First-principles data

| formula | space group | functional | volume [Å³/atom] |
|---|---|---|---|
| Ge$_5$Sn | I$\bar{4}$m2, no. 119 | DFT-LDA | 24.1 |